{"compound": "Pb2 S1 Se2 Sn1", "space_group": "P-3m1", "system": "+2% biaxial strain in the (10-10) plane, other dimensions held", "method": "GGA-PBEsol", "energy relative to the unstrained cell [meV/atom]": 8.348, "mean in-plane stress, positive in tension [GPa]": 2.362}